Computed values

Task: estimate the r²SCAN+rVV10 result for perovskite SrZrO<sub>3</sub>:Ga,Ta (1 Ga_Zr + 1 Ta_Zr per 8 f.u.) (stress-free P-1 structure, most stable ordering found, pseudocubic frame with a ≤ b ≤ c) (remark: this method missed its lab check).
Answer: soft-mode frequency along a 209 cm-1, soft-mode frequency along b 221 cm-1, soft-mode frequency along c 68 cm-1, soft-mode share of the ionic permittivity along a 0.19, soft-mode share of the ionic permittivity along b 0.16 and soft-mode share of the ionic permittivity along c 0.15

Q: What does DFT-PBEsol give for rock-salt-structured MgO with 2 Ti-for-Mg substitutions and 2 Mg vacancies among 16 formula units (stress-free C2/m structure, most stable ordering found, pseudocubic frame with a ≤ b ≤ c) (remark: the same calculation in r2SCAN+rVV10 missed its lab check)?
A: The soft-mode frequency along a is 243 cm-1, the soft-mode frequency along b is 200 cm-1, the soft-mode frequency along c is 213 cm-1, the soft-mode share of the ionic permittivity along a is 0.46, the soft-mode share of the ionic permittivity along b is 0.19 and the soft-mode share of the ionic permittivity along c is 0.12.

Task: estimate the DFT-PBEsol result for layered perovskite Sr<sub>4</sub>Ti<sub>3</sub>O<sub>10</sub> (Ruddlesden-Popper type) with Ba occupying 4 of the Sr sites in every 2 formula units (lowest arrangement found, stress-free, space group Fmm2, the ideal Ruddlesden-Popper cell's axes a ≤ b) (remark: the same calculation in r2SCAN+rVV10 missed its lab check; functionals disagree on whether it's polar; the cell is polar, so this may be a frozen ferroelectric's response).
Answer: soft-mode frequency along a 75 cm-1, soft-mode frequency along b 75 cm-1, soft-mode frequency along c 128 cm-1, soft-mode share of the ionic permittivity along a 0.20, soft-mode share of the ionic permittivity along b 0.20 and soft-mode share of the ionic permittivity along c 0.12

Q: What does DFT-PBEsol give for rutile TiO<sub>2</sub> with 2 Ti replaced by Sc and 1 by W in a supercell of 16 formula units (most stable ordering identified (Cm), optimized at zero stress, undistorted rutile axes labeled so that a ≤ b) (remark: the same calculation in r2SCAN+rVV10 missed its lab check; the rutile cell can't hold a distortion that may lower it; functionals disagree on how polar it is; undoped rutile TiO2 comes out much too soft)?
A: The soft-mode frequency along a is 42 cm-1, the soft-mode frequency along b is 42 cm-1, the soft-mode frequency along c is 97 cm-1, the soft-mode share of the ionic permittivity along a is 0.24, the soft-mode share of the ionic permittivity along b is 0.24 and the soft-mode share of the ionic permittivity along c is 0.43.